Calculated properties

* HfO2(-111) (monoclinic, hydroxylated, 2.3 terminal OH nm⁻² + 2.3 bridging OH nm⁻²), P atom (in Cl2P; bonded to 2 Cl, and to O of the surface) of reacted PCl3 (split into Cl2P (on Hf and O) and Cl (on Hf)), coverage 0.76 × 10¹⁴ cm⁻²: HSE06 ΔSCF on r2SCAN+rVV10 geometries (remark: its lab check passed, but had no case like this; other products may be lower) BE(P 2p3/2) relative to E_vac of the surface prior to adsorption (single-line experimental calibration) 138.09 eV
* adsorbate-free W (110) facet, P atom (bonded to 4 W of the surface) of reacted PCl3 (split into P (on W) and 3 × Cl (on W)), coverage 0.88 × 10¹⁴ cm⁻²: r2SCAN ΔSCF on r2SCAN+rVV10 geometries (remark: its lab check passed, but had no case like this; other products may be lower) BE(P 2p3/2) relative to the Fermi edge with single-line experimental calibration 128.14 eV
* bare InP(110), surface P atom (bonded to 3 In, and to Si of the adsorbate; 0.4 Å below the adsorbate-free surface's top heavy atom) beside reacted Si2Cl6 (split into Cl5Si2 (on P) and Cl (on In)), coverage 0.68 per nm²: HSE06 ΔSCF on r2SCAN+rVV10 geometries (remark: its lab check passed, but had no case like this; other products may be lower) BE(P 2p3/2) relative to E_vac of the surface prior to adsorption (single-line experimental calibration) 133.96 eV, binding energy offset of the phosphorus 2p3/2 photoemission peak from the substrate's own peak 0.62 eV
* anatase TiO2(001) hydroxylated to 4.7 terminal OH groups/nm², P atom (bonded to 3 O and C) of intact adsorbed BuPO3H2, coverage 0.78 × 10¹⁴ cm⁻²: HSE06 ΔSCF on r2SCAN+rVV10 geometries (remark: its lab check passed, but had no case like this; the real surface's full reconstruction is left out) BE(P 2p3/2) relative to E_vac of the surface prior to adsorption (single-line experimental calibration) 139.32 eV